First-principles data

Q: What does DFT-LDA give for Ag₂AlFeCl₆I₂ [No. 1] (spin-polarized, FM)?
A: The largest spin moment on one atom is 3.696 μB.